Calculated properties

a free-standing (011) film of 8 cation layers cut from polar orthorhombic (Pca21) Hf0.5Zr0.5O2, polar axis c, Hf and Zr in alternate planes, at -3% biaxial strain, with 1 × (OH⁻ added on the positive face and H⁺ added on the negative face) per 35 Å² cell by r2SCAN+rVV10 (remark: not checked against measurements) => in-plane stress along the 5.09 Å cell edge in the bulk crystal at the same strain (tensile positive) -13.63 GPa, bulk stress σyy at the same strain (y in-plane and perpendicular to the 5.09 Å cell edge, tension positive) -11.32 GPa, absolute value of the bulk shear stress τxy at the film's strain (x along the 5.09 Å lattice vector, z along the film normal) 0.10 GPa, diagonal component of the surface stress tensor along the 5.09 Å cell edge (tension positive) 1.92 N/m, transverse surface stress (90° to the 5.09 Å cell axis, tensile > 0) 6.42 N/m, abs. shear surface stress (along the 5.09 Å cell axis) 0.33 N/m
amorphous indium-zinc oxide (1:1 In:Zn), O atom (bonded to 2 In and 2 Zn; 3.40 Å from the defect) at interstitial H (charge -1; as H on metal; nearest metals Zn at 1.6 Å, In at 2.1 Å, In at 2.3 Å, Zn at 2.6 Å and Zn at 3.1 Å) by HSE06 on r2SCAN geometries (remark: such values missed their lab check; a learned potential made the glass; usually not the lowest form at this charge; includes a lasting rearrangement of the glass) => NQCC C_Q for ¹⁷O -1.84 MHz
bixbyite In2O3 (Ia-3), interstitial chlorine diffusion, path: the lowest for long-range travel, charge +1 by r²SCAN (remark: a rival form or path lies close; not checked against measurements) => migration volume ΔVm = ∂Em/∂P 0.6 Å³, lowest slope of migration energy vs. tensile biaxial strain in the (001) plane among hop orientations -76 meV/%, strain derivative of the migration barrier for biaxial strain in the (001) plane (tensile positive), maximum over orientations 91 meV/%, lower limit over orientations of the slope of hopping barrier versus tensile strain, uniaxial loading along [110] -70 meV/%, maximum strain derivative of the migration barrier over orientations, uniaxial stress along [110] (tensile strain positive) 62 meV/%
CH3N* → CH2N* + H* on Mo(110) by optB88-vdW//rev-vdW-DF2 (remark: not checked against measurements) => ΔEr (each adsorbed species calculated separately) -0.12 eV